Calculated properties

Within PBE0-D3(BJ)//ωB97X-D3(BJ), the gas-phase oxidative addition Rh(EtCp) + H2S → RhH(EtCp)(SH) (remark: the same calculation in ωB97M-V missed its lab check on transition metals' reaction enthalpies) is found to have an enthalpy of reaction at 298 K of -212.1 kJ mol⁻¹. The vacancy–La complex (Vac_O–La_Zr) in ordered Hf0.5Zr0.5O2 (Pc, monoclinic) (at an O site coordinated by 1 Hf and 2 Zr (mean distance 2.11 Å), magnetic moment 1 μB in charge state +2 and 0 μB in charge state +1) was studied in DD-r2SCAN (remark: from an extrapolated curve; such values missed their lab check), where its relaxation energy in charge state +2, from the equilibrium geometry of charge state +1 equals 1.14 eV and its S (q = +2, from the q = +1 geometry) equals 33. Within RPBE on r2SCAN geometries, amorphous W50Si20N30 with one added Ti atom (relaxation started from the biggest holes in the network, averaged over sites) (remark: the same calculation in r2SCAN missed its lab check; a learned potential made the glass; other atoms move most in some hops; the glass settled further at some sites; single hops understate the barrier to diffusion) is found to have a minimum migration energy for one hop of 1.62 eV and a transition-state solution energy for the easiest hop, relative to bulk titanium of 0.46 eV. an O vacancy near the interface of a SiO2 layer on the polar faces of Al0.25Ga0.75N (5.9 Å into the amorphous SiO2 from interface 1, the metal face, (0001), of Al0.25Ga0.75N against SiO2, total charge 0, reaction: among the atoms of Si-Si + H2, a step that breaks H-H and forms Si-H and Si-H) was studied in r2SCAN+rVV10 (remark: one path at one site in one model; may include a change elsewhere in the stack; the reactants have a lower arrangement; not checked against measurements), where its EIS − E(site⁰) − E(H2, gas) equals 0.10 eV.